Computed values

Crystal	Symmetry	Case	Method	Remark	Result
Pd on Pt's site beside a vacancy of Se in free-standing monolayer 1T-PtSe2	-	-	dielectric-dependent range-separated hybrid r²SCAN	such values missed their lab check	transition level above valence band (+1/0) 0.56 eV; transition level below conduction band (+1/0) 1.91 eV; transition level relative to the vacuum level (+1/0) -5.88 eV; transition level above valence band (0/-1) 1.73 eV; transition level below conduction band (0/-1) 0.74 eV; transition level relative to the vacuum level (0/-1) -4.71 eV
IGZO	No. 160	point defect Si_O, lattice site of multiplicity 3 and Wyckoff letter a, bonded to 1 Zn and 3 In, bond lengths averaging 2.13 Å	HSE06	a lower state may be missing; an unsure finite-size correction; the host's gap may be too narrow	transition level above valence band (+6/+4) 1.14 eV; transition level below conduction band (+6/+4) 1.89 eV
h-BN	P63/mmc	Ag on B's site	HSE06	less sure for a partly filled d or f shell; the host's gap may be too narrow	transition level above valence band (-1/-2) 3.69 eV; transition level below conduction band (-1/-2) 1.82 eV
beta-Si3N4	P63/m	Pd on Si's site, net spin 1 μB at charge -3 and 0 μB at charge -4	DD-r²SCAN	an unsure charge correction	transition level above valence band (-3/-4) 5.20 eV; transition level below conduction band (-3/-4) 1.75 eV
hexagonal lanthanum sesquioxide	-	point defect Zn_La	DD-RSH-CAM	r2SCAN misplaces the host's 4f levels; the host's gap may be too wide; this method missed its lab check	transition level above valence band (+1/-1) 2.10 eV; transition level below conduction band (+1/-1) 4.18 eV; transition level above valence band (-1/-3) 5.36 eV; transition level below conduction band (-1/-3) 0.93 eV
beta-gallium sesquioxide	-	point defect Rh_Ga, 4i lattice site, nearest-neighbour shell of 6 O atoms, mean separation 2.00 Å	r²SCAN with HSE06 band edges	less sure for a partly filled d or f shell; the carriers may be the host's own; a charge may not be stable; the host's gap may be too narrow	transition level above valence band (+2/+1) 0.75 eV; transition level below conduction band (+2/+1) 3.45 eV
nitrogen incorporated in place of oxygen in an amorphous oxide of In, Ga and Zn in the atomic ratio 3:1:2	-	at the oxygen site with four indium nearest neighbours at 2.08, 2.16, 2.20 and 2.28 Å prior to defect formation	HSE06	a learned potential made the glass; not checked against measurements, and a related check on crystals missed; one site in one model	transition level above valence band (+1/-1) 1.20 eV
gallium(III) antimonide	-	point defect O_Sb	HSE06	an unsure finite-size correction; spin-orbit coupling matters here, and is left out; this method missed its lab check	transition level above valence band (+1/-1) 0.33 eV; transition level below conduction band (+1/-1) 0.55 eV
4H-carborundum	-	point defect Cᵢ, total spin moment of 1 μB in the +1 charge state and 2 μB in the 0 charge state	HSE06	the spin is unsure	transition level above valence band (+1/0) 1.56 eV; transition level below conduction band (+1/0) 1.58 eV
Al₇GaN₈	No. 8	point defect Cd_Ga, chemically ordered alloy	DD-RSH-CAM	a lower state may be missing; this method missed its lab check	transition level above valence band (+1/0) 0.95 eV; transition level below conduction band (+1/0) 5.04 eV; transition level above valence band (0/-1) 1.54 eV; transition level below conduction band (0/-1) 4.45 eV
monoclinic zirconium(IV) oxide	-	point defect Ti_Zr	r²SCAN with HSE06 band edges	less sure for a partly filled d or f shell; the host's gap may be too narrow; this method missed its lab check	transition level above valence band (0/-1) 4.03 eV; transition level below conduction band (0/-1) 1.18 eV
vacancy on the Sn site of free-standing puckered single-layer SnSe	-	-	r²SCAN+rVV10 with spin–orbit coupling	such values missed their lab check	transition level above valence band (0/-2) 0.45 eV; transition level below conduction band (0/-2) 0.85 eV; transition level relative to the vacuum level (0/-2) -4.20 eV
bixbyite diindium trioxide	-	point defect Se_O, ground-state configuration in each charge state	HSE06	not checked against measurements	transition level above valence band (+2/0) 1.69 eV; pressure coefficient of the transition level's height above the valence band (+2/0) -1 meV/GPa; pressure coefficient of the transition level's depth below the conduction band (+2/0) 38 meV/GPa
distorted-rutile niobium(IV) oxide	No. 88	point defect H_O, Wyckoff position 16f, coordinated by 3 Nb at 2.04 Å on average	HSE06	may be too shallow; a charge may not be stable; this method missed its lab check	transition level above valence band (+1/0) 1.13 eV; transition level below conduction band (+1/0) 0.38 eV; transition level above valence band (0/-1) 1.33 eV; transition level below conduction band (0/-1) 0.18 eV
carbon	No. 227	point defect Y_C	DD-RSH-CAM	a charge may not be stable; not converged with the cell's size; this method missed its lab check	transition level above valence band (+2/+1) 0.28 eV; transition level below conduction band (+2/+1) 5.28 eV
hafnium(IV) silicate	No. 141	point defect V_Hf, total spin moment of 1 μB in the +1 charge state and 0 μB in the 0 charge state	HSE06	-	transition level above valence band (+1/0) 0.97 eV; transition level below conduction band (+1/0) 6.27 eV
quartz (silicon(IV) oxide)	No. 154	point defect Cd_Si, total spin moment of 0 μB in the 0 charge state and 1 μB in the -1 charge state	HISS	it has rearranged away from the named sites; this method missed its lab check	transition level above valence band (0/-1) 3.42 eV; transition level below conduction band (0/-1) 5.56 eV
zinc-blende SiGe	No. 216	V_Si–P_Ge, chemically ordered alloy, most stable configuration at every charge state	HSE06	the spin is unsure; not checked against measurements	transition level above valence band (0/-1) 0.48 eV; pressure coefficient of the transition level's height above the valence band (0/-1) 1 meV/GPa; pressure coefficient of the transition level's depth below the conduction band (0/-1) -19 meV/GPa
normal spinel magnesium aluminium oxide	-	point defect Clᵢ	HSE06	a lower state may be missing; not converged with the cell's size; the carriers may be the host's own; a charge may not be stable; the host's gap may be too narrow; this method missed its lab check	transition level above valence band (+3/+1) 0.46 eV; transition level below conduction band (+3/+1) 6.72 eV
sellaite (magnesium difluoride)	-	point defect S_F	DD-RSH-CAM	a lower state may be missing; an unsure finite-size correction; a charge may not be stable; the carriers may be the host's own; the host's gap may be too wide; this method missed its lab check	transition level above valence band (+5/+4) 3.49 eV; transition level below conduction band (+5/+4) 10.72 eV
an adatom of S on free-standing monolayer GeS (puckered)	-	-	rev-vdW-DF2	an unsure charge correction; such values missed their lab check	transition level above valence band (+2/+1) -0.69 eV; transition level below conduction band (+2/+1) 2.34 eV; transition level relative to the vacuum level (+2/+1) -5.84 eV
interstitial O in amorphous In-Zn oxide (In:Zn = 1:1)	-	at a site where it rests at charge 0 as a peroxide ion, with O bonded to Zn at 2.01 Å, Zn at 2.09 Å, In at 2.22 Å, and O bonded to In at 2.15 Å, In at 2.46 Å	HSE06	a learned potential made the glass; not checked against measurements, and a related check on crystals missed; one site in one model	transition level above valence band (0/-2) 1.21 eV
elemental silicon	-	point defect Br_Si	r²SCAN with HSE06 band edges	-	transition level above valence band (+1/0) 0.91 eV; transition level below conduction band (+1/0) 0.23 eV
tetragonal PbTiO3	P4mm	P on O's site, on the 1b site with 1 Ti neighbours at a mean 1.76 Å	HSE06	an unsure finite-size correction; a lower state may be missing; the host's gap is unsure; not checked against measurements	transition level above valence band (+7/-1) 1.72 eV; transition level below conduction band (+7/-1) 1.42 eV